First-principles data

gaseous Y(SiH3)3 (name: tris(silyl)yttrium) was studied in binary-encounter-Bethe (BEB) theory on G0W0 levels//ωB97X-D3(BJ) (remark: not checked against measurements), where its peak total electron-impact ionisation cross-section equals 20.9 Å² and its electron impact energy at maximum σ_ion equals 54 eV.
gaseous As(tBu) (name: (tert-butyl)arsenic) was studied in binary-encounter-Bethe (BEB) theory on Hartree-Fock orbitals with an ωB97M-V threshold (remark: this method missed its lab check), where its peak total electron-impact ionisation cross-section equals 14.9 Å².
Within binary-encounter-Bethe (BEB) theory on Hartree-Fock orbitals with an ωB97M-V threshold, gaseous BMe(NMe2) (name: (dimethylamido)(methyl)boron) (remark: this method missed its lab check) is found to have a peak total electron-impact ionisation cross-section of 12.7 Å².
gaseous AlHMeCl (name: chlorohydrido(methyl)aluminium) was studied in binary-encounter-Bethe (BEB) theory on G0W0 levels//ωB97X-D3(BJ) (remark: this method missed its lab check), where its peak total electron-impact ionisation cross-section equals 10.1 Å².
gaseous Ti(NH2)3 (name: triamidotitanium) was studied in binary-encounter-Bethe (BEB) theory on G0W0 levels//ωB97X-D3(BJ) (remark: not checked against measurements), where its peak total electron-impact ionisation cross-section equals 13.3 Å² and its electron impact energy at maximum σ_ion equals 76 eV.
Within binary-encounter-Bethe (BEB) theory on Hartree-Fock orbitals with an ωB97M-V threshold, gaseous GaMe(tBu) (name: (tert-butyl)(methyl)gallium) (remark: this method missed its lab check) is found to have a peak total electron-impact ionisation cross-section of 17.2 Å².
Within binary-encounter-Bethe (BEB) theory on Hartree-Fock orbitals with an ωB97M-V threshold, gaseous La(NH2)(OiPr)2 (name: amidodiisopropoxolanthanum) (remark: not checked against measurements) is found to have a peak total electron-impact ionisation cross-section of 27.0 Å² and an electron impact energy at maximum σ_ion of 78 eV.
gaseous Mo(MeCp)(CO) (name: carbonyl(methylcyclopentadienyl)molybdenum) was studied in binary-encounter-Bethe (BEB) theory on G0W0 levels//ωB97X-D3(BJ) (remark: not checked against measurements; a ground state's spin is unsure), where its peak total electron-impact ionisation cross-section equals 26.2 Å² and its electron impact energy at maximum σ_ion equals 70 eV.
Within binary-encounter-Bethe (BEB) theory on Hartree-Fock orbitals with an ωB97M-V threshold, gaseous GaH3(AsH3) (name: (arsine)trihydridogallium) (remark: this method missed its lab check) is found to have a peak total electron-impact ionisation cross-section of 9.48 Å².
Within binary-encounter-Bethe (BEB) theory on G0W0 levels//ωB97X-D3(BJ), gaseous Sc(NMe2)2(OH) (name: bis(dimethylamido)(hydroxo)scandium) (remark: not checked against measurements) is found to have a peak total electron-impact ionisation cross-section of 24.1 Å² and an electron impact energy at maximum σ_ion of 74 eV.
gaseous SeBr4 (name: selenium tetrabromide) was studied in binary-encounter-Bethe (BEB) theory on G0W0 levels//ωB97X-D3(BJ) (remark: this method missed its lab check), where its peak total electron-impact ionisation cross-section equals 22.0 Å².
Within binary-encounter-Bethe (BEB) theory on G0W0 levels//ωB97X-D3(BJ), gaseous InH(OMe)2 (name: hydridodimethoxoindium) (remark: this method missed its lab check) is found to have a peak total electron-impact ionisation cross-section of 14.6 Å².
Within binary-encounter-Bethe (BEB) theory on Hartree-Fock orbitals with an ωB97M-V threshold, gaseous AsO (name: arsenic monoxide) (remark: this method missed its lab check) is found to have a peak total electron-impact ionisation cross-section of 4.80 Å².
gaseous MoO2MeCl (name: chloro(methyl)dioxomolybdenum) was studied in binary-encounter-Bethe (BEB) theory on G0W0 levels//ωB97X-D3(BJ) (remark: not checked against measurements), where its peak total electron-impact ionisation cross-section equals 13.6 Å² and its electron impact energy at maximum σ_ion equals 82 eV.
gaseous CHCl2Br (name: bromodichloromethane) was studied in binary-encounter-Bethe (BEB) theory on G0W0 levels//ωB97X-D3(BJ) (remark: this method missed its lab check), where its peak total electron-impact ionisation cross-section equals 13.1 Å².
gaseous SiH(NMe2) (name: (dimethylamido)hydridosilicon) was studied in binary-encounter-Bethe (BEB) theory on G0W0 levels//ωB97X-D3(BJ) (remark: this method missed its lab check), where its peak total electron-impact ionisation cross-section equals 12.6 Å².
gaseous V(NH2)2 (name: diamidovanadium) was studied in binary-encounter-Bethe (BEB) theory on G0W0 levels//ωB97X-D3(BJ) (remark: not checked against measurements), where its peak total electron-impact ionisation cross-section equals 10.8 Å² and its electron impact energy at maximum σ_ion equals 76 eV.
gaseous AsH2Ph (name: phenylarsine) was studied in binary-encounter-Bethe (BEB) theory on Hartree-Fock orbitals with an ωB97M-V threshold (remark: this method missed its lab check), where its peak total electron-impact ionisation cross-section equals 17.1 Å².
Within binary-encounter-Bethe (BEB) theory on Hartree-Fock orbitals with an ωB97M-V threshold, gaseous AlH3 (name: aluminium trihydride) (remark: this method missed its lab check) is found to have a peak total electron-impact ionisation cross-section of 4.81 Å².
gaseous AlH(NMe2)2 (name: bis(dimethylamido)hydridoaluminium) was studied in binary-encounter-Bethe (BEB) theory on G0W0 levels//ωB97X-D3(BJ) (remark: this method missed its lab check), where its peak total electron-impact ionisation cross-section equals 20.7 Å².
Within binary-encounter-Bethe (BEB) theory on Hartree-Fock orbitals with an ωB97M-V threshold, gaseous SiEtF (name: ethylfluorosilicon) (remark: this method missed its lab check) is found to have a peak total electron-impact ionisation cross-section of 9.48 Å².
Within binary-encounter-Bethe (BEB) theory on Hartree-Fock orbitals with an ωB97M-V threshold, gaseous AsF5 (name: arsenic pentafluoride) (remark: this method missed its lab check; its ionization threshold is unsure) is found to have a peak total electron-impact ionisation cross-section of 7.05 Å².
gaseous ZnMe (name: methylzinc) was studied in binary-encounter-Bethe (BEB) theory on G0W0 levels//ωB97X-D3(BJ) (remark: this method missed its lab check), where its peak total electron-impact ionisation cross-section equals 6.92 Å².
gaseous SiH2(SiMe3) (name: dihydrido(trimethylsilyl)silicon) was studied in binary-encounter-Bethe (BEB) theory on Hartree-Fock orbitals with an ωB97M-V threshold (remark: this method missed its lab check), where its peak total electron-impact ionisation cross-section equals 16.4 Å².
Within binary-encounter-Bethe (BEB) theory on G0W0 levels//ωB97X-D3(BJ), gaseous PtH2 (name: platinum dihydride) (remark: not checked against measurements) is found to have a peak total electron-impact ionisation cross-section of 8.51 Å² and an electron impact energy at maximum σ_ion of 69 eV.
gaseous Te(vinyl) (name: vinyltellurium) was studied in binary-encounter-Bethe (BEB) theory on Hartree-Fock orbitals with an ωB97M-V threshold (remark: this method missed its lab check), where its peak total electron-impact ionisation cross-section equals 10.1 Å².
gaseous In(O)H (name: hydridooxoindium) was studied in binary-encounter-Bethe (BEB) theory on Hartree-Fock orbitals with an ωB97M-V threshold (remark: this method missed its lab check), where its peak total electron-impact ionisation cross-section equals 6.77 Å².
gaseous HfCl2(NEtMe) (name: dichloro(ethylmethylamido)hafnium) was studied in binary-encounter-Bethe (BEB) theory on G0W0 levels//ωB97X-D3(BJ) (remark: not checked against measurements), where its peak total electron-impact ionisation cross-section equals 22.9 Å² and its electron impact energy at maximum σ_ion equals 70 eV.
Within binary-encounter-Bethe (BEB) theory on G0W0 levels//ωB97X-D3(BJ), gaseous Me-amd (name: the neutral radical of the N,N'-dimethylacetamidinato ligand) (remark: this method missed its lab check) is found to have a peak total electron-impact ionisation cross-section of 15.4 Å².
Within binary-encounter-Bethe (BEB) theory on Hartree-Fock orbitals with an ωB97M-V threshold, gaseous Si(CF3)Cl3 (name: trichloro(trifluoromethyl)silane) (remark: this method missed its lab check) is found to have a peak total electron-impact ionisation cross-section of 14.4 Å².
Within binary-encounter-Bethe (BEB) theory on G0W0 levels//ωB97X-D3(BJ), gaseous SiFCl2I (name: dichlorofluoroiodosilane) (remark: this method missed its lab check) is found to have a peak total electron-impact ionisation cross-section of 14.8 Å².
gaseous MnCp(CO)(N2) (name: carbonyl(cyclopentadienyl)(dinitrogen)manganese) was studied in binary-encounter-Bethe (BEB) theory on G0W0 levels//ωB97X-D3(BJ) (remark: not checked against measurements; a ground state's spin is unsure), where its peak total electron-impact ionisation cross-section equals 22.5 Å² and its electron impact energy at maximum σ_ion equals 82 eV.